film of AuSn on 3C-SiC(001) by r2SCAN with HSE06 band edges (remark: this method failed its lab check) → Schottky barrier Φ_n 0.49 eV, Schottky barrier Φ_p 1.73 eV